DFT results

compound, symmetry, theory, formation energy [eV/atom]
LaNiO2(O2), "P-1, No. 2", r²SCAN+U, -1.90
HfV2Ga4 intermetallic, "I4/mmm, No. 139", DFT (r2SCAN), -0.44